Calculated properties

beta-gallia (C2/m), (Zn_Ga + Al_Ga) complex, charge +1, spin 1, on the Ga site with 4 O at a mean 1.84 Å and the Ga site with 6 O at a mean 2.00 Å, about C1 symmetry, nucleus: Al with 6 O at 1.87 to 1.99 Å, part of the defect, 1.97 Å from the atom with the most spin by DD-PBE0 on HSE06 geometries → ²⁷Al quadrupolar coupling constant 3.09 MHz, site spin magnetisation (Voronoi-cell integration) -0.006 electrons
sapphire (aluminium oxide), (N_O + Mg_Al) complex, charge +3, spin 1/2, about C1 symmetry, nucleus: Al with 6 O at 1.79 to 2.15 Å, 2.56 Å from the atom with the most spin by HSE06 → ²⁷Al quadrupolar coupling constant 8.34 MHz, EFG asymmetry parameter η 0.30, site spin magnetisation (Voronoi-cell integration) 0.002 electrons, net p-electron spin within the atom's projector augmented-wave sphere 0.001 electrons
aluminum nitride, (V_N + Si_Al) complex, charge -3, spin 1/2, about Cs symmetry, nucleus: Al with 3 N at 1.91 to 1.93 Å and 1 Si at 2.35 Å, 2.35 Å from the atom with the most spin by PBEsol on HSE06 geometries → ²⁷Al quadrupolar coupling constant -5.69 MHz, site spin magnetisation (Voronoi-cell integration) 0.032 electrons
h-BN (P63/mmc), Al on B's site next to a vacancy of N, at the measured lattice, charge 0, spin 1/2, about C2 symmetry, nucleus: Al with 2 N at 1.79 Å, part of the defect, 2.19 Å from the atom with the most spin by DD-PBE0 on HSE06 geometries → ²⁷Al quadrupolar coupling constant 33.9 MHz, site spin magnetisation (Voronoi-cell integration) 0.121 electrons
bixbyite In2O3 (Ia-3), Al on In's site next to N on O's site, charge +2, spin 1/2, on the In site with 6 O at a mean 2.19 Å, about C1 symmetry, nucleus: Al with 4 O at 1.85 to 1.96 Å and 1 N at 1.91 Å, part of the defect, 1.91 Å from the atom with the most spin by r²SCAN on HSE06 geometries → ²⁷Al quadrupolar coupling constant -5.10 MHz, site spin magnetisation (Voronoi-cell integration) 0.000 electrons
α-quartz SiO2 (P3221), Al on Si's site next to Zr on Si's site, charge 0, spin 1/2, about C1 symmetry, nucleus: Al with 4 O at 1.69 to 1.80 Å, part of the defect, 1.8 Å from the atom with the most spin by r²SCAN on HSE06 geometries (remark: HSE06, which gave the structure, may spread the hole too far) → ²⁷Al quadrupolar coupling constant 13.9 MHz, site spin magnetisation (Voronoi-cell integration) -0.012 electrons
rutile germanium oxide (P42/mnm), (Si_Ge + Al_Ge) complex, charge 0, spin 1/2, about Cs symmetry, nucleus: Al with 6 O at 1.84 to 2.01 Å, part of the defect, 2.01 Å from the atom with the most spin by HSE06 → ²⁷Al quadrupolar coupling constant -4.68 MHz, EFG asymmetry parameter η 0.34, site spin magnetisation (Voronoi-cell integration) -0.006 electrons, s-projected spin magnetization within the atom's PAW sphere -0.002 electrons, net p-electron spin within the atom's projector augmented-wave sphere -0.003 electrons, integrated d spin density inside the atomic PAW sphere -0.002 electrons